DFT results

Within DFT (r2SCAN), TlCsO2 (#194) is found to have an atomic volume of 18.2 Å^3/atom. Within Boltzmann equation in r2SCAN+rVV10, with Cd's mass set to 65.4, CdNdCsTe3 (#63) (temperature: 300, mass of: Cd, mass: 65.4) is found to have an average lattice thermal conductivity at 300 K (BTE, r2SCAN) with the atomic mass of one element changed of 0.94 W/mK, a largest principal value of the r2SCAN BTE lattice thermal conductivity tensor at 300 K with the mass of one element artificially altered of 1.51 W/mK, a smallest principal component of the lattice thermal conductivity tensor at 300 K from the Boltzmann transport equation with r²SCAN and a modified mass for one element of 0.39 W/mK, a ratio of maximum to minimum directional lattice thermal conductivity at 300 K from the Boltzmann transport equation with r2SCAN and an altered atomic mass for one element of 3.84, an isotopically pure average lattice thermal conductivity at 300 K (r2SCAN, BTE, one element's mass changed) of 0.95 W/mK and a mean phonon Γ/ω at 300 K (r2SCAN BTE, atomic mass of one species altered) of 2.40 %.